Computed values

Compound & System & Functional & Remark & r(C-H) [Å] & Smallest bond length d(C–C) [Å] & Maximum C–C bond length [Å] & r(C-Co) [Å] & z − z(top heavy atom of the adsorbate-free surface) [Å] \\
\hline
dried amorphous SiO2, with strained, exposed Si and 1.4 free OH per nm² & C atom (bonded to H, 2 C and Co; one of 5 alike) of intact adsorbed CoCp(CO)2, coverage 0.69 per nm² & r2SCAN+rVV10 & one small patch, and a learned potential made the glass; the surface is metastable, as it has a lower form; at best metastable, as a reacted form is lower & 1.08 & 1.40 & 1.44 & 2.11 & 1.9 \\